Simulation summary

Q: What does r2SCAN meta-GGA give for a Zn atom (neighbours O at 1.91, 1.94 and 2.21 Å; H at 1.55 Å; nearest metal Zn at 2.77 Å; 1.55 Å from the defect) at an O vacancy holding one H (charge -1; as H on metal; the missing O was bonded to 2 In and 1 Zn; nearest metals In at 2.1 Å, In at 2.1 Å, Zn at 2.2 Å, Zn at 2.7 Å and Zn at 3.6 Å) in underdense amorphous InGaZnO<sub>4</sub> of density 4.75 g/cm³ (remark: such values missed their lab check; a learned potential made the glass; metals trap two of the electrons, and in HSE06 such forms are almost never as stable as charge +1)?
A: The quadrupole coupling C_Q of ⁶⁷Zn is 36.5 MHz and the field-gradient asymmetry η is 0.79.